Relaxed structures from a DFT study of these cases:
- a 2-atom Ir cluster on bare monoclinic ZrO2(-111)
- a single Ir adatom on bare monoclinic ZrO2(-111)
- a 3-atom Ir cluster on bare monoclinic ZrO2(-111)
- a 4-atom Ir cluster on bare monoclinic ZrO2(-111)
- a 5-atom Ir cluster on bare monoclinic ZrO2(-111)
- a 6-atom Ir cluster on bare monoclinic ZrO2(-111)

They can include metastable forms and reference structures, such as a clean host or a free molecule. Learned potentials proposed many of the starting structures, and made any amorphous part.

A slab (IrO72Zr36, net moment 1 μB), relaxed in r2SCAN+rVV10 with the first 36 atoms held:
109
Lattice="11.9703 0 0 -4.9808 11.1149 0 0 0 27.3" pbc="T T F"
O 8.003 3.232 2
O 2.352 6.937 2
O -3.298 10.642 2
O 10.682 0.442 2.446
O 5.032 4.147 2.446
O -0.619 7.852 2.446
O 4.436 0.532 2.537
O -1.214 4.237 2.537
O 5.106 7.942 2.537
O 8.232 0.659 2.926
Zr 9.528 2.347 2.899
O 2.582 4.364 2.926
Zr 3.877 6.052 2.899
O -3.069 8.069 2.926
Zr -1.773 9.757 2.899
O 1.8 2.027 3.142
O 8.12 5.732 3.142
O 2.47 9.437 3.142
Zr 3.832 2.599 3.155
Zr -1.819 6.304 3.155
Zr 4.501 10.009 3.155
Zr 6.307 0.128 3.431
Zr 0.589 0.353 3.428
Zr 0.657 3.833 3.431
Zr 6.909 4.058 3.428
Zr 6.976 7.538 3.431
Zr 1.258 7.762 3.428
O 5.876 2.143 3.948
O 0.226 5.848 3.948
O 6.546 9.553 3.948
O -0.562 2.257 4.149
O 5.758 5.962 4.149
O 0.108 9.667 4.149
O 8.593 3.098 4.498
O 2.943 6.803 4.498
O -2.708 10.508 4.498
O 3.771 2.941 5.139
O -1.895 6.631 5.13
O 4.437 10.347 5.143
O 6.695 0.21 5.515
O 1.039 3.895 5.51
O 7.356 7.617 5.501
O 0.243 0.304 5.729
O 6.565 4.003 5.734
O 0.912 7.721 5.72
Zr -0.108 5.775 6.048
Zr 6.205 9.478 6.048
Zr 5.54 2.07 6.062
O 4.256 0.469 6.228
O 4.935 7.879 6.249
Zr -0.279 2.284 6.301
O -1.381 4.169 6.283
Zr 6.049 5.989 6.295
Zr 0.392 9.695 6.283
Zr 8.616 3.595 6.519
Zr 2.969 7.304 6.513
Zr -2.684 11.004 6.498
O 9.723 1.719 6.56
O 4.097 5.427 6.574
O -1.581 9.145 6.556
Zr -2.86 7.54 6.743
Zr 8.45 0.12 6.766
Zr 2.82 3.841 6.755
O 1.773 1.882 7.096
O 8.093 5.59 7.084
O 2.457 9.293 7.078
O 1.659 5.692 7.235
O 7.302 1.978 7.315
O -4.021 9.376 7.296
O -1.091 6.754 7.607
O 4.581 2.955 7.671
O 5.26 10.398 7.674
O 6.018 6.399 8.349
O 0.399 10.116 8.32
O -0.32 2.568 8.385
O -2.452 11.01 8.622
O 8.914 3.627 8.67
O 3.244 7.337 8.678
O 2.467 3.718 8.831
O 8.118 0.027 8.871
O -3.207 7.437 8.856
Zr 1.471 1.756 9.326
Zr 7.689 2.045 9.4
O -0.061 5.18 9.44
Zr 7.725 5.519 9.4
Zr 1.936 5.816 9.378
Zr 2.105 9.222 9.386
Zr -3.639 9.459 9.381
Zr -1.195 6.968 9.606
Zr 4.528 3.224 9.706
Zr 5.175 10.691 9.665
O 0.244 0.153 9.846
O 6.566 3.832 9.759
O 0.834 7.553 9.762
O 6.393 8.911 9.795
O 5.777 1.48 9.864
Zr -1.207 3.545 9.902
Zr 5.114 7.228 9.937
Zr -0.522 10.875 9.919
O 3.336 1.57 10.305
O 9.57 1.647 10.302
O -1.773 9.062 10.266
O 3.886 5.328 10.397
O -2.356 5.435 10.404
O 3.98 9.156 10.385
O 6.664 6.391 10.827
O 1.034 10.058 10.82
O 0.513 2.877 10.892
Ir 2.249 4.012 11.086

A slab (IrO72Zr36, net moment 1 μB), relaxed in r2SCAN+rVV10 with the first 36 atoms held:
109
Lattice="11.9703 0 0 -4.9808 11.1149 0 0 0 27.3" pbc="T T F"
O 8.003 3.232 2
O 2.352 6.937 2
O -3.298 10.642 2
O 10.682 0.442 2.446
O 5.032 4.147 2.446
O -0.619 7.852 2.446
O 4.436 0.532 2.537
O -1.214 4.237 2.537
O 5.106 7.942 2.537
O 8.232 0.659 2.926
Zr 9.528 2.347 2.899
O 2.582 4.364 2.926
Zr 3.877 6.052 2.899
O -3.069 8.069 2.926
Zr -1.773 9.757 2.899
O 1.8 2.027 3.142
O 8.12 5.732 3.142
O 2.47 9.437 3.142
Zr 3.832 2.599 3.155
Zr -1.819 6.304 3.155
Zr 4.501 10.009 3.155
Zr 6.307 0.128 3.431
Zr 0.589 0.353 3.428
Zr 0.657 3.833 3.431
Zr 6.909 4.058 3.428
Zr 6.976 7.538 3.431
Zr 1.258 7.762 3.428
O 5.876 2.143 3.948
O 0.226 5.848 3.948
O 6.546 9.553 3.948
O -0.562 2.257 4.149
O 5.758 5.962 4.149
O 0.108 9.667 4.149
O 8.593 3.098 4.498
O 2.943 6.803 4.498
O -2.708 10.508 4.498
O 3.754 2.93 5.132
O -1.885 6.642 5.147
O 4.447 10.328 5.13
O 6.675 0.192 5.507
O 1.034 3.916 5.506
O 7.367 7.613 5.524
O 0.251 0.302 5.736
O 6.564 4.021 5.72
O 0.904 7.711 5.724
Zr 5.543 2.074 6.05
Zr -0.118 5.776 6.048
Zr 6.209 9.479 6.068
O 4.928 7.873 6.23
O 4.267 0.466 6.294
Zr -0.27 2.289 6.294
O -1.386 4.179 6.26
Zr 6.04 5.987 6.287
Zr 0.385 9.693 6.301
Zr 8.616 3.593 6.526
Zr 2.965 7.305 6.493
Zr -2.686 11.009 6.521
O 9.754 1.73 6.564
O 4.069 5.439 6.563
O -1.582 9.131 6.568
Zr 8.471 0.152 6.712
Zr 2.789 3.839 6.748
Zr -2.853 7.531 6.774
O 1.767 1.888 7.095
O 8.112 5.575 7.104
O 2.42 9.283 7.079
O 7.303 2 7.226
O 1.633 5.681 7.296
O -3.996 9.391 7.319
O 4.551 3.041 7.613
O -1.058 6.7 7.681
O 5.26 10.356 7.668
O -0.297 2.732 8.35
O 6.061 6.425 8.323
O 0.349 10.006 8.399
O 3.213 7.326 8.621
O 8.135 0.015 8.707
O 8.907 3.581 8.718
O -2.39 11.049 8.685
O 2.442 3.749 8.865
O -3.181 7.455 8.881
Zr 2.165 9.206 9.307
Zr 1.392 1.822 9.402
Zr 7.591 2.035 9.412
Zr 7.752 5.498 9.395
Zr 2.027 5.78 9.377
Zr -3.632 9.466 9.404
O 5.587 1.477 9.456
Zr 4.463 3.277 9.607
O 0.216 0.146 9.723
O 6.493 3.832 9.737
Zr -1.142 7.025 9.665
Zr 5.141 10.651 9.711
O 0.083 5.237 9.811
O 0.927 7.601 9.835
Zr -1.188 3.585 9.929
Zr 5.14 7.186 9.919
O 6.438 8.909 9.897
Zr -0.55 10.976 9.901
O 3.883 5.376 10.264
O 3.996 8.996 10.306
O -1.727 9.082 10.316
O 3.291 1.738 10.4
O -2.333 5.474 10.374
O 9.474 1.549 10.477
O 0.316 2.688 10.833
O 6.683 6.345 10.822
O 1.291 10.389 10.881
Ir 7.904 0.415 11.35

A slab (IrO72Zr36, net moment 1 μB), relaxed in r2SCAN+rVV10 with the first 36 atoms held:
109
Lattice="11.9703 0 0 -4.9808 11.1149 0 0 0 27.3" pbc="T T F"
O 8.003 3.232 2
O 2.352 6.937 2
O -3.298 10.642 2
O 10.682 0.442 2.446
O 5.032 4.147 2.446
O -0.619 7.852 2.446
O 4.436 0.532 2.537
O -1.214 4.237 2.537
O 5.106 7.942 2.537
O 8.232 0.659 2.926
Zr 9.528 2.347 2.899
O 2.582 4.364 2.926
Zr 3.877 6.052 2.899
O -3.069 8.069 2.926
Zr -1.773 9.757 2.899
O 1.8 2.027 3.142
O 8.12 5.732 3.142
O 2.47 9.437 3.142
Zr 3.832 2.599 3.155
Zr -1.819 6.304 3.155
Zr 4.501 10.009 3.155
Zr 6.307 0.128 3.431
Zr 0.589 0.353 3.428
Zr 0.657 3.833 3.431
Zr 6.909 4.058 3.428
Zr 6.976 7.538 3.431
Zr 1.258 7.762 3.428
O 5.876 2.143 3.948
O 0.226 5.848 3.948
O 6.546 9.553 3.948
O -0.562 2.257 4.149
O 5.758 5.962 4.149
O 0.108 9.667 4.149
O 8.593 3.098 4.498
O 2.943 6.803 4.498
O -2.708 10.508 4.498
O 3.775 2.967 5.141
O -1.88 6.668 5.13
O 4.448 10.361 5.135
O 6.699 0.216 5.504
O 1.045 3.913 5.513
O 7.363 7.622 5.507
O 0.246 0.304 5.731
O 6.56 4.007 5.734
O 0.91 7.716 5.736
Zr 5.535 2.074 6.047
Zr 6.214 9.474 6.046
Zr -0.113 5.779 6.067
O 4.248 0.474 6.169
O -1.396 4.169 6.208
O 4.924 7.88 6.216
Zr -0.271 2.293 6.284
Zr 6.046 5.999 6.289
Zr 0.389 9.705 6.282
Zr 8.617 3.608 6.516
Zr 2.963 7.284 6.511
Zr -2.68 11.023 6.506
O 9.732 1.724 6.579
O 4.095 5.424 6.602
O -1.552 9.143 6.622
Zr 8.46 0.143 6.734
Zr 2.793 3.84 6.776
Zr -2.843 7.529 6.761
O 1.786 1.896 7.076
O 8.089 5.596 7.073
O 2.468 9.293 7.054
O 7.289 1.977 7.302
O 1.653 5.69 7.291
O -3.999 9.393 7.293
O -1.143 6.629 7.644
O 4.561 2.93 7.685
O 5.25 10.374 7.66
O -0.285 2.712 8.313
O 6.058 6.482 8.323
O 0.471 10.306 8.285
O 8.896 3.629 8.648
O -2.373 11.057 8.641
O 3.262 7.356 8.671
O 8.127 0.043 8.841
O 2.454 3.763 8.881
O -3.208 7.449 8.879
O 0.774 7.636 9.274
Zr 2.216 9.261 9.264
Zr 1.433 1.853 9.375
Zr 7.679 2.053 9.381
Zr 7.734 5.524 9.375
Zr 2.03 5.784 9.444
Zr -3.624 9.482 9.368
Zr 5.211 10.723 9.643
O 0.249 0.164 9.704
Zr 4.51 3.29 9.666
O 6.538 3.84 9.671
O 0.058 5.21 9.708
Zr -1.217 6.969 9.684
Zr -1.195 3.546 9.896
Zr 5.137 7.24 9.926
O 6.435 8.936 9.866
Zr -0.548 10.944 9.861
O 5.788 1.472 9.961
O 3.969 5.327 10.238
O 9.547 1.646 10.271
O -1.781 9.117 10.269
O 3.318 1.729 10.354
O -2.377 5.407 10.395
O 4.012 9.199 10.351
O 0.348 2.698 10.803
O 6.663 6.361 10.818
O 0.958 9.866 10.813
Ir 0.99 7.737 11.236

A slab (IrO72Zr36, net moment 1 μB), relaxed in r2SCAN+rVV10 with the first 36 atoms held:
109
Lattice="11.9703 0 0 -4.9808 11.1149 0 0 0 27.3" pbc="T T F"
O 8.003 3.232 2
O 2.352 6.937 2
O -3.298 10.642 2
O 10.682 0.442 2.446
O 5.032 4.147 2.446
O -0.619 7.852 2.446
O 4.436 0.532 2.537
O -1.214 4.237 2.537
O 5.106 7.942 2.537
O 8.232 0.659 2.926
Zr 9.528 2.347 2.899
O 2.582 4.364 2.926
Zr 3.877 6.052 2.899
O -3.069 8.069 2.926
Zr -1.773 9.757 2.899
O 1.8 2.027 3.142
O 8.12 5.732 3.142
O 2.47 9.437 3.142
Zr 3.832 2.599 3.155
Zr -1.819 6.304 3.155
Zr 4.501 10.009 3.155
Zr 6.307 0.128 3.431
Zr 0.589 0.353 3.428
Zr 0.657 3.833 3.431
Zr 6.909 4.058 3.428
Zr 6.976 7.538 3.431
Zr 1.258 7.762 3.428
O 5.876 2.143 3.948
O 0.226 5.848 3.948
O 6.546 9.553 3.948
O -0.562 2.257 4.149
O 5.758 5.962 4.149
O 0.108 9.667 4.149
O 8.593 3.098 4.498
O 2.943 6.803 4.498
O -2.708 10.508 4.498
O 3.794 2.995 5.133
O -1.873 6.682 5.145
O 4.458 10.412 5.121
O 6.699 0.223 5.51
O 1.047 3.932 5.506
O 7.372 7.62 5.51
O 0.246 0.313 5.731
O 6.572 4.032 5.736
O 0.91 7.718 5.741
Zr 5.549 2.073 6.044
Zr -0.117 5.778 6.049
O 4.908 7.876 6.112
Zr 6.216 9.484 6.059
O 4.248 0.484 6.165
O -1.409 4.179 6.15
Zr -0.275 2.294 6.31
Zr 6.041 6.023 6.287
Zr 0.392 9.716 6.287
Zr 8.623 3.638 6.512
Zr 2.972 7.331 6.505
Zr -2.691 11.02 6.507
O 4.103 5.446 6.649
O -1.545 9.144 6.629
Zr 8.465 0.121 6.747
O 9.768 1.732 6.687
Zr 2.807 3.856 6.737
Zr -2.851 7.559 6.772
O 1.812 1.922 7.031
O 8.08 5.627 7.105
O 2.446 9.313 7.055
O 7.312 2.014 7.279
O 1.636 5.683 7.295
O -3.982 9.378 7.277
O 5.13 10.205 7.632
O 4.568 2.933 7.664
O -1.098 6.624 7.695
O -0.156 3.027 8.296
O 6.08 6.685 8.309
O 0.469 10.284 8.299
O 2.686 0.002 8.637
O 8.96 3.702 8.645
O 3.229 7.348 8.631
O 0.112 0.309 8.831
O 8.119 0.101 8.868
O 2.506 3.788 8.868
O -3.171 7.53 8.9
Zr 1.537 1.847 9.252
Zr 7.699 2.126 9.346
Zr 2.153 9.273 9.332
Zr 7.783 5.634 9.375
Zr 2.005 5.787 9.36
Zr -3.538 9.585 9.403
Zr 4.551 3.32 9.634
O 6.557 3.959 9.59
O 0.893 7.603 9.596
Zr 5.197 10.818 9.621
Zr -1.124 7.054 9.669
O 5.812 1.601 9.93
Zr -1.187 3.578 9.884
Zr 5.054 7.197 9.936
Zr -0.455 10.987 9.923
O 0.157 5.244 10.035
O 9.537 1.773 10.249
O -1.623 9.107 10.227
O 4.102 9.115 10.241
O 3.372 1.792 10.333
O 3.925 5.445 10.275
O -2.324 5.484 10.354
O 6.717 9.438 10.449
O 6.672 6.474 10.793
O 1.098 10.091 10.784
O 0.305 2.442 10.866
Ir 0.241 0.379 11.074

A slab (IrO72Zr36, net moment 1 μB), relaxed in r2SCAN+rVV10 with the first 36 atoms held:
109
Lattice="11.9703 0 0 -4.9808 11.1149 0 0 0 27.3" pbc="T T F"
O 8.003 3.232 2
O 2.352 6.937 2
O -3.298 10.642 2
O 10.682 0.442 2.446
O 5.032 4.147 2.446
O -0.619 7.852 2.446
O 4.436 0.532 2.537
O -1.214 4.237 2.537
O 5.106 7.942 2.537
O 8.232 0.659 2.926
Zr 9.528 2.347 2.899
O 2.582 4.364 2.926
Zr 3.877 6.052 2.899
O -3.069 8.069 2.926
Zr -1.773 9.757 2.899
O 1.8 2.027 3.142
O 8.12 5.732 3.142
O 2.47 9.437 3.142
Zr 3.832 2.599 3.155
Zr -1.819 6.304 3.155
Zr 4.501 10.009 3.155
Zr 6.307 0.128 3.431
Zr 0.589 0.353 3.428
Zr 0.657 3.833 3.431
Zr 6.909 4.058 3.428
Zr 6.976 7.538 3.431
Zr 1.258 7.762 3.428
O 5.876 2.143 3.948
O 0.226 5.848 3.948
O 6.546 9.553 3.948
O -0.562 2.257 4.149
O 5.758 5.962 4.149
O 0.108 9.667 4.149
O 8.593 3.098 4.498
O 2.943 6.803 4.498
O -2.708 10.508 4.498
O 3.775 2.99 5.137
O -1.877 6.683 5.131
O 4.458 10.38 5.137
O 6.701 0.199 5.511
O 1.05 3.912 5.508
O 7.361 7.629 5.504
O 0.254 0.319 5.745
O 6.569 4.018 5.731
O 0.909 7.717 5.739
Zr 5.528 2.081 6.048
Zr 6.211 9.475 6.048
Zr -0.098 5.77 6.056
O 4.25 0.471 6.156
O -1.401 4.177 6.169
O 4.9 7.893 6.189
Zr -0.265 2.305 6.293
Zr 6.043 6.006 6.276
Zr 0.394 9.703 6.29
Zr 8.627 3.607 6.499
Zr 2.948 7.284 6.533
Zr -2.675 11.046 6.514
O 9.756 1.716 6.632
O 4.116 5.442 6.643
O -1.554 9.145 6.629
Zr 8.451 0.123 6.74
Zr -2.849 7.553 6.74
Zr 2.807 3.858 6.798
O 1.79 1.925 7.102
O 8.108 5.592 7.069
O 2.455 9.277 7.094
O 7.312 1.978 7.264
O 1.639 5.68 7.273
O -4.001 9.406 7.287
O 4.547 2.906 7.65
O -1.137 6.636 7.655
O 5.241 10.32 7.687
O 6.177 6.685 8.246
O -0.225 2.879 8.303
O 0.449 10.299 8.301
O 8.953 3.661 8.639
O -2.365 11.069 8.633
O 3.274 7.291 8.745
O 8.123 0.079 8.831
O 2.562 3.845 8.943
O -3.203 7.496 8.867
Zr 7.698 2.062 9.334
Zr 7.763 5.516 9.29
Zr 1.464 1.902 9.387
O 6.578 3.85 9.383
Zr 2.09 9.274 9.371
Zr -3.591 9.529 9.356
O 0.801 7.642 9.539
O 0.239 0.232 9.571
Zr 1.905 5.803 9.55
Zr -1.207 7.045 9.633
Zr 5.2 10.813 9.643
Zr 4.581 3.234 9.686
Zr 5.152 7.495 9.757
Zr -1.202 3.574 9.901
O -0.026 5.293 9.854
Zr -0.518 10.964 9.92
O 5.828 1.541 9.988
O 6.509 9.026 10.041
O 9.57 1.68 10.259
O -1.748 9.118 10.272
O 4.002 9.265 10.302
O 3.327 1.691 10.368
O -2.446 5.491 10.375
O 0.334 2.697 10.796
O 6.387 6.103 10.776
O 1.014 10.064 10.807
Ir 4.507 5.409 11.243
O 2.616 5.518 11.361

A slab (IrO72Zr36, net moment 1 μB), relaxed in PBEsol with the first 36 atoms held:
109
Lattice="11.9703 0 0 -4.9808 11.1149 0 0 0 27.3" pbc="T T F"
O 8.003 3.232 2
O 2.352 6.937 2
O -3.298 10.642 2
O 10.682 0.442 2.446
O 5.032 4.147 2.446
O -0.619 7.852 2.446
O 4.436 0.532 2.537
O -1.214 4.237 2.537
O 5.106 7.942 2.537
O 8.232 0.659 2.926
Zr 9.528 2.347 2.899
O 2.582 4.364 2.926
Zr 3.877 6.052 2.899
O -3.069 8.069 2.926
Zr -1.773 9.757 2.899
O 1.8 2.027 3.142
O 8.12 5.732 3.142
O 2.47 9.437 3.142
Zr 3.832 2.599 3.155
Zr -1.819 6.304 3.155
Zr 4.501 10.009 3.155
Zr 6.307 0.128 3.431
Zr 0.589 0.353 3.428
Zr 0.657 3.833 3.431
Zr 6.909 4.058 3.428
Zr 6.976 7.538 3.431
Zr 1.258 7.762 3.428
O 5.876 2.143 3.948
O 0.226 5.848 3.948
O 6.546 9.553 3.948
O -0.562 2.257 4.149
O 5.758 5.962 4.149
O 0.108 9.667 4.149
O 8.593 3.098 4.498
O 2.943 6.803 4.498
O -2.708 10.508 4.498
O 3.789 2.978 5.128
O -1.88 6.672 5.138
O 4.452 10.397 5.117
O 6.695 0.219 5.504
O 1.039 3.928 5.498
O 7.364 7.617 5.504
O 0.245 0.308 5.718
O 6.572 4.026 5.727
O 0.91 7.713 5.73
Zr 5.544 2.06 6.03
Zr -0.127 5.77 6.034
Zr 6.211 9.477 6.045
O 4.907 7.871 6.126
O 4.247 0.477 6.169
O -1.412 4.175 6.153
Zr -0.276 2.291 6.294
Zr 6.04 6.018 6.276
Zr 0.393 9.712 6.275
Zr 8.615 3.63 6.505
Zr 2.963 7.322 6.496
Zr -2.699 11.011 6.501
O 4.094 5.44 6.619
O -1.548 9.14 6.608
Zr 8.466 0.12 6.745
O 9.761 1.732 6.661
Zr 2.804 3.854 6.727
Zr -2.854 7.56 6.768
O 1.807 1.916 7.016
O 2.446 9.306 7.046
O 8.074 5.624 7.095
O 7.311 2.005 7.267
O 1.628 5.674 7.276
O -3.984 9.371 7.265
O 4.57 2.941 7.641
O 5.136 10.225 7.613
O -1.104 6.634 7.672
O -0.166 3.001 8.28
O 6.054 6.631 8.297
O 0.469 10.263 8.284
O 8.946 3.695 8.634
O 3.206 7.327 8.617
O -2.292 11.108 8.622
O 0.122 0.278 8.808
O 2.501 3.778 8.845
O 8.119 0.086 8.859
O -3.186 7.526 8.886
Zr 1.531 1.843 9.228
Zr 7.697 2.116 9.328
Zr 1.985 5.774 9.335
Zr 2.153 9.258 9.311
Zr 7.773 5.62 9.355
Zr -3.538 9.589 9.391
Zr 4.548 3.297 9.607
O 6.555 3.94 9.605
Zr -1.136 7.046 9.641
O 0.885 7.591 9.588
Zr 5.203 10.807 9.604
O 5.807 1.584 9.896
Zr -1.192 3.568 9.861
Zr 5.019 7.14 9.914
Zr -0.456 10.969 9.897
O 0.136 5.241 9.997
O 9.536 1.76 10.219
O -1.622 9.102 10.197
O 4.132 9.083 10.187
O 3.375 1.779 10.299
O 3.9 5.421 10.259
O -2.332 5.481 10.322
O 6.762 9.514 10.51
O 6.661 6.476 10.766
O 1.099 10.076 10.758
O 0.298 2.472 10.851
Ir 0.246 0.423 11.025

A slab (IrO72Zr36, net moment 1 μB), relaxed in rev-vdW-DF2 with the first 36 atoms held:
109
Lattice="11.9703 0 0 -4.9808 11.1149 0 0 0 27.3" pbc="T T F"
O 8.003 3.232 2
O 2.352 6.937 2
O -3.298 10.642 2
O 10.682 0.442 2.446
O 5.032 4.147 2.446
O -0.619 7.852 2.446
O 4.436 0.532 2.537
O -1.214 4.237 2.537
O 5.106 7.942 2.537
O 8.232 0.659 2.926
Zr 9.528 2.347 2.899
O 2.582 4.364 2.926
Zr 3.877 6.052 2.899
O -3.069 8.069 2.926
Zr -1.773 9.757 2.899
O 1.8 2.027 3.142
O 8.12 5.732 3.142
O 2.47 9.437 3.142
Zr 3.832 2.599 3.155
Zr -1.819 6.304 3.155
Zr 4.501 10.009 3.155
Zr 6.307 0.128 3.431
Zr 0.589 0.353 3.428
Zr 0.657 3.833 3.431
Zr 6.909 4.058 3.428
Zr 6.976 7.538 3.431
Zr 1.258 7.762 3.428
O 5.876 2.143 3.948
O 0.226 5.848 3.948
O 6.546 9.553 3.948
O -0.562 2.257 4.149
O 5.758 5.962 4.149
O 0.108 9.667 4.149
O 8.593 3.098 4.498
O 2.943 6.803 4.498
O -2.708 10.508 4.498
O 3.788 2.993 5.143
O 4.452 10.409 5.131
O -1.878 6.679 5.153
O 6.701 0.224 5.518
O 1.05 3.933 5.515
O 7.373 7.62 5.517
O 0.242 0.309 5.744
O 6.567 4.028 5.747
O 0.906 7.713 5.753
Zr 5.546 2.071 6.052
Zr -0.118 5.778 6.057
O 4.903 7.872 6.125
Zr 6.211 9.48 6.068
O 4.243 0.48 6.178
O -1.411 4.176 6.166
Zr -0.273 2.297 6.322
Zr 6.043 6.023 6.3
Zr 0.393 9.719 6.301
Zr 8.616 3.629 6.527
Zr 2.965 7.323 6.521
Zr -2.698 11.01 6.522
O -1.545 9.138 6.641
O 9.766 1.728 6.697
O 4.104 5.439 6.664
Zr 8.464 0.116 6.768
Zr 2.805 3.849 6.76
Zr -2.852 7.551 6.792
O 1.806 1.916 7.051
O 8.075 5.622 7.121
O 2.441 9.308 7.073
O 7.305 2.008 7.301
O 1.631 5.676 7.319
O -3.989 9.369 7.298
O 4.567 2.922 7.689
O -1.098 6.616 7.718
O 5.129 10.199 7.655
O -0.167 3.006 8.327
O 6.077 6.686 8.338
O 0.46 10.282 8.326
O 8.961 3.697 8.669
O 3.232 7.344 8.654
O -2.297 11.109 8.659
O 8.111 0.095 8.895
O 0.11 0.283 8.865
O 2.5 3.777 8.898
O -3.176 7.52 8.927
Zr 1.529 1.834 9.286
Zr 7.691 2.12 9.375
Zr 7.778 5.627 9.406
Zr 2.006 5.781 9.392
Zr 2.145 9.268 9.364
Zr -3.547 9.576 9.43
O 6.546 3.954 9.609
O 0.888 7.596 9.627
Zr 4.544 3.313 9.666
Zr -1.129 7.042 9.701
Zr 5.187 10.807 9.658
Zr -1.195 3.566 9.924
O 5.808 1.597 9.98
Zr 5.056 7.197 9.974
Zr -0.466 10.977 9.962
O 0.156 5.232 10.076
O 9.526 1.767 10.293
O 3.922 5.437 10.315
O -1.63 9.099 10.267
O 4.088 9.111 10.286
O 3.361 1.776 10.376
O -2.329 5.473 10.398
O 6.702 9.408 10.482
O 6.672 6.457 10.839
O 1.092 10.08 10.827
O 0.3 2.425 10.915
Ir 0.235 0.358 11.123

A slab (Ir2O72Zr36, net moment 2 μB), relaxed in r2SCAN+rVV10 with the first 36 atoms held:
110
Lattice="11.9703 0 0 -4.9808 11.1149 0 0 0 27.3" pbc="T T F"
O 8.003 3.232 2
O 2.352 6.937 2
O -3.298 10.642 2
O 10.682 0.442 2.446
O 5.032 4.147 2.446
O -0.619 7.852 2.446
O 4.436 0.532 2.537
O -1.214 4.237 2.537
O 5.106 7.942 2.537
O 8.232 0.659 2.926
Zr 9.528 2.347 2.899
O 2.582 4.364 2.926
Zr 3.877 6.052 2.899
O -3.069 8.069 2.926
Zr -1.773 9.757 2.899
O 1.8 2.027 3.142
O 8.12 5.732 3.142
O 2.47 9.437 3.142
Zr 3.832 2.599 3.155
Zr -1.819 6.304 3.155
Zr 4.501 10.009 3.155
Zr 6.307 0.128 3.431
Zr 0.589 0.353 3.428
Zr 0.657 3.833 3.431
Zr 6.909 4.058 3.428
Zr 6.976 7.538 3.431
Zr 1.258 7.762 3.428
O 5.876 2.143 3.948
O 0.226 5.848 3.948
O 6.546 9.553 3.948
O -0.562 2.257 4.149
O 5.758 5.962 4.149
O 0.108 9.667 4.149
O 8.593 3.098 4.498
O 2.943 6.803 4.498
O -2.708 10.508 4.498
O 3.78 2.958 5.139
O -1.875 6.668 5.14
O 4.443 10.379 5.127
O 6.697 0.222 5.509
O 1.046 3.92 5.507
O 7.36 7.604 5.514
O 0.239 0.315 5.731
O 6.573 4.02 5.732
O 0.912 7.71 5.738
Zr 5.547 2.069 6.046
Zr -0.112 5.774 6.047
Zr 6.214 9.488 6.064
O 4.257 0.478 6.196
O -1.404 4.179 6.172
O 4.928 7.87 6.223
Zr -0.281 2.295 6.296
Zr 6.04 5.999 6.296
Zr 0.398 9.71 6.288
Zr 8.621 3.626 6.511
Zr 2.965 7.31 6.507
Zr -2.685 11.01 6.503
O 9.748 1.742 6.645
O 4.071 5.427 6.572
O -1.54 9.135 6.618
Zr 2.804 3.838 6.748
Zr 8.459 0.124 6.758
Zr -2.848 7.549 6.761
O 1.787 1.894 7.058
O 8.086 5.614 7.114
O 2.445 9.302 7.066
O -3.969 9.393 7.24
O 7.303 2.005 7.296
O 1.631 5.668 7.302
O 5.156 10.308 7.628
O 4.589 2.971 7.673
O -1.081 6.624 7.681
O -0.195 2.93 8.31
O 0.449 10.251 8.305
O 5.992 6.372 8.357
O 3.222 7.318 8.633
O 8.923 3.681 8.657
O -2.322 11.108 8.657
O 8.112 0.072 8.878
O 2.483 3.749 8.865
O -3.17 7.48 8.864
O 0.122 0.218 9.127
Zr 1.513 1.817 9.297
Zr 7.688 2.107 9.368
Zr 7.76 5.598 9.397
Zr 1.994 5.747 9.377
Zr 2.094 9.248 9.353
Zr -3.519 9.523 9.396
O 6.386 8.879 9.548
O 0.892 7.555 9.643
Zr 4.54 3.314 9.655
Zr -1.133 7.011 9.66
Zr 5.136 10.729 9.658
O 6.58 3.929 9.789
O 5.779 1.57 9.864
Zr -1.209 3.528 9.894
Zr 5.002 7.203 9.898
Zr -0.481 10.977 9.922
O 0.136 5.185 10.01
O -1.581 9.051 10.165
O 9.526 1.725 10.256
O 3.881 5.392 10.305
O 3.969 9.106 10.317
O 3.354 1.798 10.363
O -2.345 5.458 10.366
O 1.052 10.089 10.802
O 0.245 2.374 10.85
O 6.702 6.62 10.86
Ir 0.305 0.242 11.339
Ir 6.965 8.927 11.43
